Mo2IrB2 (space group Pnnm)
functional: revTPSS
net spin moment: 0.00 μ_B/atom

CdGa$_{4}$Sb$_{4}$S (space group I$\bar{4}$)
functional: r2SCAN
net spin moment: 0.00 μ_B/atom